{"compound": "K2GeAs2", "space_group": "Ibam", "method": "r2SCAN+rVV10", "magnetization M [μB/atom]": 0.0}
{"compound": "olivine-type BeAl2O4", "method": "DFT-HSE06", "calculated E_g (direct) [eV]": 8.34, "measured": "band gap = 9.0 eV (chrysoberyl, single crystal)"}
{"compound": "Zr2NiSi", "space_group": "Amm2", "method": "DFT-r2SCAN", "density ρ [g/cm^3]": 6.40, "E_hull (compound itself excluded from the hull) [meV/atom]": 57, "crystal binding energy relative to isolated atoms [eV/atom]": 5.89, "density of states at the Fermi level [per eV per atom]": 1.00}
{"compound": "SmMoO4F", "space_group": "P21/c", "method": "DFT-r2SCAN", "K_0 [GPa]": 85}
{"compound": "Co3PdO6", "space_group": "P2/m", "method": "DFT-r2SCAN", "density ρ [g/cm^3]": 6.49, "E_hull (compound itself excluded from the hull) [meV/atom]": 107, "crystal binding energy relative to isolated atoms [eV/atom]": 4.55}
{"compound": "Ru3Al2B2", "space_group": "Cmmm", "method": "DFT-r2SCAN", "density ρ [g/cm^3]": 8.08, "E_hull (compound itself excluded from the hull) [meV/atom]": 81, "crystal binding energy relative to isolated atoms [eV/atom]": 6.01, "density of states at the Fermi level [per eV per atom]": 0.35}
{"compound": "BaLaMgRuO6", "space_group": "F-43m", "method": "r2SCAN with the gap of HSE06, with independent particles", "film extinction coefficient at 365 nm": 0.41, "thin-film refractive index (n) at λ = 365 nm": 2.24}
{"compound": "Cu5V2O10", "space_group": "P21/c", "method": "r2SCAN+U with independent particles and r2SCAN+U's gap, at long wavelengths", "independent-particle birefringence Δn in the long-wavelength limit": 0.140, "zero-frequency IPA refractive index n(0)": 2.38}
{"compound": "PdAg2S", "space_group": "Cmcm", "method": "DFT-HSE06", "magnetization M [μB/atom]": 0.0}
{"compound": "Ti3Sn7O20", "space_group": "Cmmm", "method": "r2SCAN with the gap of HSE06, with independent particles", "film extinction coefficient at 633 nm": 0.00, "thin-film refractive index (n) at λ = 633 nm": 2.11}
{"compound": "BaSrNBr", "space_group": "R-3m", "method": "a calculation of effective masses (r2SCAN on HSE06's structure, without spin-orbit coupling)", "electron density-of-states effective mass [m0]": 1.40, "hole density-of-states effective mass [m0]": 10.57, "average hole effective mass [m0]": 6.47, "minimum interband spacing to the next-higher band over near-edge electron states [eV]": 0.30, "electron effective mass in the lightest direction [m0]": 0.56, "m*_e along the heaviest axis [m0]": 0.68}
{"compound": "PbSe2", "space_group": "Fd-3m", "method": "DFT-r2SCAN", "magnetization M [μB/atom]": 0.0}